Zn<sub>3</sub>Au<sub>5</sub>Ba<sub>2</sub> (space group Ibam, #72) was studied in r²SCAN, where its highest Γ-point phonon frequency without LO–TO splitting equals 167 cm-1, its frequency of the lowest-lying optical mode equals 16 cm-1 and its frequency ω for in-phase motion of barium and its periodic copies equals 82.9 cm-1.
PbTl<sub>2</sub>S<sub>2</sub> (space group P-3m1, #164) was studied in r²SCAN, where its calculated smallest direct band-gap energy E<sub>g</sub>,dir equals 0.72 eV.
Within r²SCAN, Ga<sub>3</sub>Zn<sub>5</sub>La<sub>2</sub> (space group Ibam, #72) is found to have a volume per atom of 19 Å^3/atom.
Within r²SCAN, the (1 1 0) Bi<sub>2</sub>Sc<sub>3</sub>Te surface (space group I4/mmm, #139) is found to have a surface energy of 0.5 J m⁻².
the (0 1 0) Sm<sub>2</sub>Li<sub>2</sub>Si<sub>3</sub> surface (space group Cmcm, #63) was studied in r²SCAN, where its surface energy equals 1.1 J m⁻².
Within an optimally tuned hybrid (PBE-based, with a spin-orbit correction), InZn<sub>2</sub>AgSe<sub>4</sub> (space group I-42m, #121) is found to have a calculated difference between the minimum direct gap and the fundamental gap with the optimally tuned hybrid functional of 0.00 eV.
Within r2SCAN+U+rVV10, BaNd2CuO5 (space group P4/mbm, tetragonal) (remark: 4f moments left out; the magnetic order is undecided) is found to have a magnetic moment per atom of 0.1 μB per atom.
BaGdCl5 (space group C2/c) was studied in harmonic phonons (r2SCAN, with PBEsol's Born charges), where its r2SCAN frequency of the lowest optical mode at Γ (negative values denote imaginary frequencies) equals 23 cm-1, its r2SCAN maximum zone-center phonon frequency without the nonanalytic correction equals 261 cm-1, its lowest cell-doubling phonon frequency (r2SCAN, negative if imaginary) equals 8 cm-1, its frequency of the most unstable phonon mode from r2SCAN (negative, or 0 if all modes are stable) equals 0 cm-1, its ω<sub>max</sub> (r2SCAN) equals 280 cm-1 and its r2SCAN phonon frequency averaged over all modes equals 141 cm-1.
Cu2ZnSiSe3S (space group Cm) (temperature: 600) was studied in Boltzmann equation in r2SCAN, where its isotropic average of the lattice thermal conductivity tensor at 600 K (Boltzmann transport, r2SCAN meta-GGA) equals 2.52 W m-1 K-1, its lattice thermal conductivity along the least conductive direction at 600 K (BTE, r2SCAN) equals 2.44 W m-1 K-1, its lattice thermal conductivity anisotropy ratio κ<sub>max</sub>/κ<sub>min</sub> at 600 K (BTE, r2SCAN) equals 1.07, its r2SCAN Boltzmann-equation mean phonon linewidth relative to frequency at 600 K equals 5.85 % and its wave-like tunneling fraction of the lattice thermal conductivity at 600 K from the Boltzmann transport equation with r2SCAN equals 6.44 %.
Within AMSET (r2SCAN's bands fitted to HSE06's, with spin-orbit coupling), mercurous tungstate (Hg<sub>2</sub>WO<sub>4</sub>) (space group C2/c, #15) (temperature: 900, bands: hse06, carriers: holes, doping: 19) is found to have an AMSET-predicted Seebeck coefficient α at n<sub>h</sub> = 10¹⁹ cm⁻³ and T = 900 K of 488 uV/K, a peak thermoelectric power factor (PF) for holes calculated with AMSET at 900 K of 13.0 μW/(cm K²), a maximum p-type power factor along the best axis at 900 K from AMSET of 22.1 μW/(cm K²), a best-to-worst-axis S²σ ratio at 900 K from AMSET, at the hole concentration that maximises the best-axis S²σ of 2.6 and a ZT_max (p-type, T = 900 K, κ<sub>ph</sub> assumed) of 0.66.
antiperovskite AlCe<sub>3</sub>N was studied in r2SCAN, Reuss's bound at 300 K, where its B<sub>R</sub> (300 K, r2SCAN) equals 59.5 GPa.
Ti<sub>2</sub>La<sub>3</sub>LiO<sub>9</sub> (space group P2<sub>1</sub>/c, #14) was studied in r2SCANh, where its formation enthalpy equals -3.6 eV per atom.